LuNi2P2 in P-3m1 was studied in PET-OMat-S (machine-learned potential), where its formation energy equals -0.93 eV per atom.
Bi2STeBr2 in P3m1 was studied in r2SCAN+D3(BJ), where its formation energy equals -0.68 eV per atom.